Calculated properties

TiCu₄Cd in F-43m | MACE-MPA-0 (machine-learned potential) | speed of sound (longitudinal, polycrystalline) 4.676 km s⁻¹ | polycrystalline transverse sound velocity 2.488 km s⁻¹ | ΘD (elastic) 343.7 K
indium monoselenide, nanosheet, +1.6% uniaxial strain along the shortest lattice vector, other dimensions fixed | vdW-DF-C09 | effective mass of electrons 0.18 m_e